Computed values

r2SCAN meta-GGA run on Sr₂FeGa₃ (No. 194) finished: states at the Fermi level per eV per atom of its element (Sr 4d) = 0.22, states at the Fermi level per eV per atom of its element (Fe 3d) = 0.74, states at the Fermi level per eV per atom of its element (Ga 4s) = 0.031, states at the Fermi level per eV per atom of its element (Ga 4p) = 0.18
r2SCAN meta-GGA run on Sr2IrAgC (P4/mmm) finished: states at the Fermi level per eV per atom of its element (Sr 4d) = 0.41, states at the Fermi level per eV per atom of its element (Ir 5d) = 0.30, states at the Fermi level per eV per atom of its element (Ag 4d) = 0.015, states at the Fermi level per eV per atom of its element (C 2p) = 0.23
r2SCAN meta-GGA run on Ba₉In₄H (No. 87) finished: states at the Fermi level per eV per atom of its element (Ba 5d) = 0.85, states at the Fermi level per eV per atom of its element (In 5s) = 0.027, states at the Fermi level per eV per atom of its element (In 5p) = 1.86, states at the Fermi level per eV per atom of its element (H 1s) = 0.015
r2SCAN meta-GGA run on SrAu₂In (No. 166) finished: states at the Fermi level per eV per atom of its element (Sr 4d) = 0.34, states at the Fermi level per eV per atom of its element (Au 5d) = 0.073, states at the Fermi level per eV per atom of its element (In 5s) = 0.068, states at the Fermi level per eV per atom of its element (In 5p) = 0.78
r2SCAN meta-GGA run on Zr2Pd2Cu2InGa (P-4m2) finished: states at the Fermi level per eV per atom of its element (Ga 4p) = 0.28
r2SCAN meta-GGA run on La₅Ga₄ (No. 12) finished: states at the Fermi level per eV per atom of its element (La 5d) = 0.88, states at the Fermi level per eV per atom of its element (La 4f) = 0.081, states at the Fermi level per eV per atom of its element (Ga 4s) = 0.021, states at the Fermi level per eV per atom of its element (Ga 4p) = 0.37
r2SCAN meta-GGA run on La₂Y₂Ru (No. 12) finished: states at the Fermi level per eV per atom of its element (La 5d) = 0.94, states at the Fermi level per eV per atom of its element (La 4f) = 0.097, states at the Fermi level per eV per atom of its element (Y 4d) = 0.87, states at the Fermi level per eV per atom of its element (Ru 4d) = 0.22
r2SCAN meta-GGA run on Sc₄C₂BiAs (No. 187) finished: states at the Fermi level per eV per atom of its element (Sc 3d) = 0.24, states at the Fermi level per eV per atom of its element (C 2p) = 0.032, states at the Fermi level per eV per atom of its element (Bi 6s) = 0.016, states at the Fermi level per eV per atom of its element (Bi 6p) = 0.38, states at the Fermi level per eV per atom of its element (As 4s) = 0.004, states at the Fermi level per eV per atom of its element (As 4p) = 0.55